compound & system & theory & remark & result \\
\hline
otherwise clean InAs(110) surface & reaction Ga(CH3)2* → GaCH3* + CH3* (decomposition of an adsorbed fragment; the group's CH3 moves to a surface In atom that is bonded to its site, and its Ga atom bonds to a surface As atom that is two bonds from its site) at two bonded surface atoms (In-CH3 and As-Ga(CH3)2), 1.57 nm² cell & r2SCAN+rVV10 & - & d(C–In) at the TS (bond formed) 2.32 Å; d(Ga–As) at the TS (bond formed) 2.57 Å; TS bond length of the Ga–C bond that is cleaved 2.49 Å; lower bound on the imaginary frequency of the transition state 137 cm⁻¹ \\
otherwise clean InP(110) & reaction Al(CH3)2* → AlCH3* + CH3* (decomposition of an adsorbed fragment; the group's CH3 moves to a surface In atom that is bonded to its site, and its Al atom bonds to a surface P atom that is two bonds from its site) at two bonded surface atoms (In-CH3 and P-Al(CH3)2), 1.47 nm² cell & r2SCAN+rVV10 & the surface rearranged as it relaxed & d(C–In) at the TS (bond formed) 2.24 Å; d(Al–P) at the TS (bond formed) 2.40 Å; TS bond length of the Al–C bond that is cleaved 2.69 Å; lower bound on the imaginary frequency of the transition state 92 cm⁻¹ \\